Crystal, Space group, Case, Functional, Result
orthorhombic Al3 Pt1 Y4, Pmm2, -4.5% biaxial strain in the (010) plane, MACE-MPA-0 (machine-learned potential), E_strain 28.73 meV per atom; avg. in-plane stress (+ = tension) -4.727 GPa
tetragonal Co1 Ni5 Pt2, I4/mmm, +1.5% uniaxial strain along [001], EAM (force field), E_strain 0.549 meV per atom; applied uniaxial stress (σ > 0 for tension) 1.042 GPa
Pd6Se, R-3m, "+2% uniaxial strain along [1-100], other dimensions held", PET-OMat-S (machine-learned potential), E_strain 3.619 meV per atom; applied uniaxial stress (σ > 0 for tension) 3.535 GPa
cubic F6 Nb1 Sr1, Fm-3m, "-3.6% uniaxial strain along [110], other dimensions held", PET-OMat-S (machine-learned potential), E_strain 6.884 meV per atom; applied uniaxial stress (σ > 0 for tension) -2.855 GPa
kyanite (Al2SiO5), -, -2.4% uniaxial strain along [100], rigid-ion Morse (force field), E_strain 5.362 meV per atom; applied uniaxial stress (σ > 0 for tension) -8.053 GPa
monoclinic S2 Se2 Sn1 Zr1, Cm, -1.5% biaxial strain in the (010) plane, PBEsol, E_strain 2.816 meV per atom; avg. in-plane stress (+ = tension) -1.081 GPa
C40 CrSi2, P6222, +1% uniaxial strain along [0001], PBEsol, E_strain 1.330 meV per atom; applied uniaxial stress (σ > 0 for tension) 3.733 GPa
orthorhombic Bi2 Cs1 Na1 O12 Ti4, Amm2, -0.5% biaxial strain in the (001) plane, r2SCAN, E_strain 0.403 meV per atom; avg. in-plane stress (+ = tension) -0.891 GPa